gas-phase reaction Ca(NMe2)2 → CaH(NMe2) + MeN=CH2 / transition-state theory on ωB97M-V//PBE0-D3(BJ) (remark: not checked against measurements; the saddle lies below the separated products) / log10 of the high-pressure-limit rate constant in s⁻¹ at 200 °C: 2.1 / log10 of the high-pressure-limit rate constant in s⁻¹ at 300 °C: 5.1 / log10 of the high-pressure-limit rate constant in s⁻¹ at 400 °C: 6.7
the gas-phase reaction Si(OMe)3(OiPr) → SiH(OMe)3 + Me2CO / transition-state theory on PBE0-D3(BJ) (remark: not checked against measurements) / log10 of the high-pressure-limit rate constant in s⁻¹ at 200 °C: -18.7 / log10 of the high-pressure-limit rate constant in s⁻¹ at 300 °C: -13.1 / log10 of the high-pressure-limit rate constant in s⁻¹ at 400 °C: -9.1
gas-phase reaction Si(tBu)4 → SiH(tBu)3 + Me2C=CH2 / transition-state theory on ωB97M-V//PBE0-D3(BJ) (remark: not checked against measurements) / log10 of the high-pressure-limit rate constant in s⁻¹ at 200 °C: -27.7 / log10 of the high-pressure-limit rate constant in s⁻¹ at 300 °C: -20.3 / log10 of the high-pressure-limit rate constant in s⁻¹ at 400 °C: -15.1
gas-phase reaction ZnH2 → Zn + H2 / transition-state theory on ωB97M-V//PBE0-D3(BJ) (remark: not checked against measurements; spin-contaminated) / log10 of the high-pressure-limit rate constant in s⁻¹ at 200 °C: -23.0 / log10 of the high-pressure-limit rate constant in s⁻¹ at 300 °C: -16.4 / log10 of the high-pressure-limit rate constant in s⁻¹ at 400 °C: -11.8
the gas-phase reaction V(NiPr2)4 → VH(NiPr2)3 + iPrN=CMe2 / transition-state theory on r2SCAN-D4//PBE0-D3(BJ) (remark: not checked against measurements) / log10 of the high-pressure-limit rate constant in s⁻¹ at 200 °C: -8.4 / log10 of the high-pressure-limit rate constant in s⁻¹ at 300 °C: -4.7 / log10 of the high-pressure-limit rate constant in s⁻¹ at 400 °C: -2.0
the gas-phase reaction Ca(OEt)2 → Ca(OH)(OEt) + C2H4 / transition-state theory on CCSD(T)//PBE0-D3(BJ) (remark: not checked against measurements) / log10 of the high-pressure-limit rate constant in s⁻¹ at 200 °C: -16.0 / log10 of the high-pressure-limit rate constant in s⁻¹ at 300 °C: -10.9 / log10 of the high-pressure-limit rate constant in s⁻¹ at 400 °C: -7.2
gas-phase reaction Bi(NiPr2)3 → Bi(NHiPr)(NiPr2)2 + propene / transition-state theory on ωB97M-V//PBE0-D3(BJ) (remark: not checked against measurements) / log10 of the high-pressure-limit rate constant in s⁻¹ at 200 °C: -13.1 / log10 of the high-pressure-limit rate constant in s⁻¹ at 300 °C: -8.4 / log10 of the high-pressure-limit rate constant in s⁻¹ at 400 °C: -5.1
gas-phase reaction InH2Et → InH + C2H6 / transition-state theory on ωB97M(2)//PBE0-D3(BJ) (remark: not checked against measurements) / log10 of the high-pressure-limit rate constant in s⁻¹ at 200 °C: -13.4 / log10 of the high-pressure-limit rate constant in s⁻¹ at 300 °C: -8.7 / log10 of the high-pressure-limit rate constant in s⁻¹ at 400 °C: -5.4
gas-phase reaction TiH(NEtMe)3 → Ti(NEtMe)2 + HNEtMe / transition-state theory on ωB97M-V//PBE0-D3(BJ) (remark: not checked against measurements; the saddle lies below the separated products; unsure, as CCSD(T) disagrees; the program warned about an electronic state; the products need a change of spin) / log10 of the high-pressure-limit rate constant in s⁻¹ at 200 °C: -8.5 / log10 of the high-pressure-limit rate constant in s⁻¹ at 300 °C: -4.6 / log10 of the high-pressure-limit rate constant in s⁻¹ at 400 °C: -1.9
gas-phase reaction GaH2(SiMe3) → GaH + SiHMe3 / transition-state theory on CCSD(T)//PBE0-D3(BJ) (remark: not checked against measurements) / log10 of the high-pressure-limit rate constant in s⁻¹ at 200 °C: -2.7 / log10 of the high-pressure-limit rate constant in s⁻¹ at 300 °C: -0.1 / log10 of the high-pressure-limit rate constant in s⁻¹ at 400 °C: 1.8
gas-phase reaction SiH3Me → SiHMe + H2 / transition-state theory on CCSD(T)//PBE0-D3(BJ) (remark: not checked against measurements) / log10 of the high-pressure-limit rate constant in s⁻¹ at 200 °C: -14.6 / log10 of the high-pressure-limit rate constant in s⁻¹ at 300 °C: -9.5 / log10 of the high-pressure-limit rate constant in s⁻¹ at 400 °C: -6.0
the gas-phase reaction Hf(NMe2)3(OMe) → HfH(NMe2)3 + HCHO / transition-state theory on ωB97M-V//PBE0-D3(BJ) (remark: not checked against measurements; the saddle lies below the separated products) / log10 of the high-pressure-limit rate constant in s⁻¹ at 200 °C: -13.3 / log10 of the high-pressure-limit rate constant in s⁻¹ at 300 °C: -8.7 / log10 of the high-pressure-limit rate constant in s⁻¹ at 400 °C: -5.3
gas-phase reaction SiMe3(StBu) → SiMe3(SH) + Me2C=CH2 / transition-state theory on CCSD(T)//PBE0-D3(BJ) (remark: not checked against measurements) / log10 of the high-pressure-limit rate constant in s⁻¹ at 200 °C: -12.4 / log10 of the high-pressure-limit rate constant in s⁻¹ at 300 °C: -7.8 / log10 of the high-pressure-limit rate constant in s⁻¹ at 400 °C: -4.5
the gas-phase reaction SiH3(nPr) → SiH2 + C3H8 / transition-state theory on ωB97M(2)//PBE0-D3(BJ) (remark: not checked against measurements) / log10 of the high-pressure-limit rate constant in s⁻¹ at 200 °C: -19.3 / log10 of the high-pressure-limit rate constant in s⁻¹ at 300 °C: -13.6 / log10 of the high-pressure-limit rate constant in s⁻¹ at 400 °C: -9.5
the gas-phase reaction SiH3Et → SiH4 + C2H4 / transition-state theory on r2SCAN-D4//PBE0-D3(BJ) (remark: not checked against measurements) / log10 of the high-pressure-limit rate constant in s⁻¹ at 200 °C: -22.2 / log10 of the high-pressure-limit rate constant in s⁻¹ at 300 °C: -16.1 / log10 of the high-pressure-limit rate constant in s⁻¹ at 400 °C: -11.8
the gas-phase reaction Sn(OEt)2 → SnH(OEt) + MeCHO / transition-state theory on CCSD(T)//PBE0-D3(BJ) (remark: not checked against measurements; the saddle lies below the separated products) / log10 of the high-pressure-limit rate constant in s⁻¹ at 200 °C: -1.4 / log10 of the high-pressure-limit rate constant in s⁻¹ at 300 °C: 1.2 / log10 of the high-pressure-limit rate constant in s⁻¹ at 400 °C: 3.1
gas-phase reaction Hf(vinyl)Cl3 → HfHCl3 + C2H2 / transition-state theory on PBE0-D3(BJ) (remark: not checked against measurements; the saddle lies below the separated products) / log10 of the high-pressure-limit rate constant in s⁻¹ at 200 °C: -7.7 / log10 of the high-pressure-limit rate constant in s⁻¹ at 300 °C: -4.0 / log10 of the high-pressure-limit rate constant in s⁻¹ at 400 °C: -1.4
gas-phase reaction W(OEt)5 → W(OH)(OEt)4 + C2H4 / transition-state theory on ωB97M-V (remark: not checked against measurements) / log10 of the high-pressure-limit rate constant in s⁻¹ at 200 °C: -13.1 / log10 of the high-pressure-limit rate constant in s⁻¹ at 300 °C: -8.4 / log10 of the high-pressure-limit rate constant in s⁻¹ at 400 °C: -5.2
gas-phase reaction SiH3(NHiPr) → SiH4 + HN=CMe2 / transition-state theory on CCSD(T)//PBE0-D3(BJ) (remark: not checked against measurements) / log10 of the high-pressure-limit rate constant in s⁻¹ at 200 °C: -21.6 / log10 of the high-pressure-limit rate constant in s⁻¹ at 300 °C: -15.5 / log10 of the high-pressure-limit rate constant in s⁻¹ at 400 °C: -11.3
gas-phase reaction SnH3(OH) → SnH2 + H2O / transition-state theory on ωB97M(2)//PBE0-D3(BJ) (remark: not checked against measurements) / log10 of the high-pressure-limit rate constant in s⁻¹ at 200 °C: -10.1 / log10 of the high-pressure-limit rate constant in s⁻¹ at 300 °C: -6.0 / log10 of the high-pressure-limit rate constant in s⁻¹ at 400 °C: -3.1
gas-phase reaction WHCl4 → WCl3 + HCl / transition-state theory on ωB97M-V//PBE0-D3(BJ) (remark: not checked against measurements; spin-contaminated; the products need a change of spin) / log10 of the high-pressure-limit rate constant in s⁻¹ at 200 °C: -3.8 / log10 of the high-pressure-limit rate constant in s⁻¹ at 300 °C: -0.7 / log10 of the high-pressure-limit rate constant in s⁻¹ at 400 °C: 1.5
gas-phase reaction Si(vinyl)(NMe2)3 → SiH(NMe2)3 + C2H2 / transition-state theory on r2SCAN-D4//PBE0-D3(BJ) (remark: not checked against measurements) / log10 of the high-pressure-limit rate constant in s⁻¹ at 200 °C: -25.0 / log10 of the high-pressure-limit rate constant in s⁻¹ at 300 °C: -18.2 / log10 of the high-pressure-limit rate constant in s⁻¹ at 400 °C: -13.5
gas-phase reaction Ga(vinyl)3 → GaH(vinyl)2 + C2H2 / transition-state theory on ωB97M(2)//PBE0-D3(BJ) (remark: not checked against measurements) / log10 of the high-pressure-limit rate constant in s⁻¹ at 200 °C: -11.1 / log10 of the high-pressure-limit rate constant in s⁻¹ at 300 °C: -6.7 / log10 of the high-pressure-limit rate constant in s⁻¹ at 400 °C: -3.5
gas-phase reaction InH2(vinyl) → InH3 + C2H2 / transition-state theory on ωB97M(2)//PBE0-D3(BJ) (remark: not checked against measurements) / log10 of the high-pressure-limit rate constant in s⁻¹ at 200 °C: -10.6 / log10 of the high-pressure-limit rate constant in s⁻¹ at 300 °C: -6.4 / log10 of the high-pressure-limit rate constant in s⁻¹ at 400 °C: -3.4